{"compound": "cubic NiRhF6", "space_group": "Fm-3m, No. 225", "method": "r²SCAN+U", "Ni local moment [Bohr magnetons]": 1.75, "Rh local moment [Bohr magnetons]": 0.63}